## shorted metal-ferroelectric-metal structure of Pca2_1 ZrO$_{2}$(001) with W-terminated WN(0001) as top and bottom electrodes, 8 cation layers thick, NiAs-type WN strained to match the film, abrupt interfaces, single domain, polarization referenced to cubic fluorite
TASK on r²SCAN+rVV10 geometries results
remark: the same calculation in r2SCAN+rVV10 missed its lab check; the electrode is strained by up to 6.8%; includes any change in the interface's bonding
change in electron Schottky barrier height on polarization reversal (P away from minus toward the electrode): -0.22 eV

## Ga-Zn-O in the amorphous phase (Ga:Zn at. ratio 1:5), Zn atom (bonded to 4 O; 3.00 Å from the defect) at an O vacancy with one H 2.1 Å away (charge -1; as H on metal; the missing O was bonded to 1 Ga and 2 Zn; the metals nearest to the vacant site are Ga at 1.4 Å, Zn at 1.7 Å, Zn at 1.7 Å, Zn at 2.9 Å and Ga at 3.2 Å)
r2SCAN meta-GGA results
remark: not checked against measurements; a learned potential made the glass; metals trap two of the electrons, and in HSE06 such forms are almost never as stable as charge +1; without the cell's charged background, about 0.2 eV higher per unit of positive charge; with the core hole its sign may differ
initial-state Zn 1s core-level shift (CLS) from the mean Zn binding energy in the defect-free film: -0.19 eV
initial-state ΔBE(Zn 1s) vs. the same atom without the defect: -0.22 eV

## amorphous SiO$_{2}$ with surface densities of 2.1 OSi(CH3)3 and 2.1 OH per nm², surface Si atom (bonded to O and 2 C, and to O of the adsorbate; 1.7 Å below the adsorbate-free surface's top heavy atom) beside reacted atomic O (turned into CH3O (with CH3 from the slab, on Si)), surface coverage 0.69 nm⁻²
r²SCAN on r²SCAN+rVV10 geometries results
remark: one small patch, and a learned potential made the glass; the surface is metastable, as it has a lower form; other products may be lower
ground-state QTAIM charge of Si: 3.00 e
Bader charge on Si in the core-hole state, including the charge of the hole: 2.58 e

## adsorbed indium cluster of 6 atoms on clean distorted cubic TaN(100), most stable of the structures adsorbed flat
DFT (PBEsol) results
remark: a soft, vacancy-free slab, unlike the real crystal
shortest In-In bond length in the cluster: 3.07 Å
shortest distance to a surface N atom: 2.42 Å
sum of the Bader charges of the cluster atoms: 0.47 e
cluster net spin magnetic moment from Hirshfeld analysis: 0.0 μ_B
cluster adhesion energy referenced to the unrelaxed gas-phase cluster in its supported shape (positive means bound): 7.52 eV

## diffusion of the pair of substitutional Si and a vacancy on Al sites along the coincidence interface of Al-terminated θ-CuAl2(001) with O-terminated α-quartz SiO2(0001), commensurate 3:5 interface supercell, rotated 15°, SiO$_{2}$ strained 3.5%/-0.4%
RPBE results
remark: the same calculation in r2SCAN missed its lab check; an idealized interface
E$_{segr}$ vs the same defect in bulk CuAl$_{2}$ (<0 = bound): -1.76 eV

## molybdenum [Im$\bar{3}$m, cubic], ordered substitutional alloy with Os occupying 1/16 of the Mo sites, neutral Mo$_{15}$Os supercell, space group Pm-3m
r2SCAN meta-GGA results
remark: good to about 1 Å³
misfit volume per Os solute atom with respect to the pure host: -1.7 Å^3

## Fe_5 cluster on the clean wurtzite ZnO(10$\bar{1}$0) surface, lowest-energy geometry found, no chemical reaction with the support
DFT (PBEsol) results
remark: the same calculation in r2SCAN+rVV10 missed its lab check; rests on an intact structure that is metastable against reacting with the surface
splitting energy into 3-atom + 2-atom adsorbed clusters: 2.17 eV

## the aqueous cleavage of the Si-N bond of SiF3-N(SiH3)2 (a cluster model of silicon nitride) by HF2⁻, no further explicit waters, etchant at 1 mol/L, associative path
PBE0-D3(BJ)/SMD//B3LYP-D4 results
remark: this method missed its lab check; with so few waters the barrier may be far off; ωB97M-V's Si-N barriers are far below those from measured etch rates
free energy of activation ΔG$_{act}$ (25 °C, max. rise from reactants or any prior minimum): 51.5 kJ/mol
log10 of the pseudo-first-order Eyring rate constant per bond in s⁻¹ at 25 °C and 1 mol/L etchant: 3.8

## subsurface interstitial O beneath the ferromagnetic Ni(111) surface, weakest-bound of 2 O_ads per cell (4.2 nm⁻²) taken to its lowest-energy O_sub site ≤ 2.15 Å deep, the rest remaining O_ads
rev-vdW-DF2 results
remark: this method missed its lab check on pure metals
energy with respect to surface-adsorbed O: 2.43 eV

## boron nitride [F$\bar{4}$3m, cubic], point defect F$_{\mathrm{N}}$, charge state q = 0
PBEsol (partly with r²SCAN force constants) + T-matrix results
remark: not checked against measurements; from a small supercell, whose images affect the defect strongly; rough, as a distortion around the defect is nearly unstable
lowest phonon scattering resonance frequency (sharp or broad) from phase-shift analysis: 5.1 THz

## Al–N(CH$_{3}$)$_{2}$ bond scission in Al(N(CH$_{3}$)$_{2}$)3* giving Al(N(CH$_{3}$)$_{2}$)2* + N(CH$_{3}$)$_{2}$* on Al-terminated Ni$_{2}$Al$_{3}$(10$\bar{1}$1)
harmonic transition-state theory on r²SCAN+rVV10//rev-vdW-DF2 results
remark: the same calculation in rev-vdW-DF2 missed its lab check on barriers
log10 k$_{fwd}$ (s⁻¹) at 200 °C: 4.5
log10 k$_{fwd}$ (s⁻¹) at 300 °C: 6.0
log10 k$_{fwd}$ (s⁻¹) at 400 °C: 7.1
log10 of the reverse rate constant in s⁻¹ at 300 °C, per site at unit coverages: 4.3
log₁₀ of the surface reaction probability per collision from the gas phase at 300 °C: 0.0

## Cu/Pd(100), single adatom at a close-packed step
transition-state theory on r²SCAN+rVV10 with PBEsol's prefactor results
remark: this method missed its lab check on barriers; the slab's magnetism may be an artefact; the prefactor is assumed, and may be tenfold off
step-edge exchange rate per path for adatom descent at 25 °C: 1.0 s⁻¹
step-edge exchange rate per path for adatom descent at 100 °C: 340 s⁻¹
step-edge exchange rate per path for adatom descent at 250 °C: 260000 s⁻¹
step-edge exchange rate per path for adatom descent at 400 °C: 1e+07 s⁻¹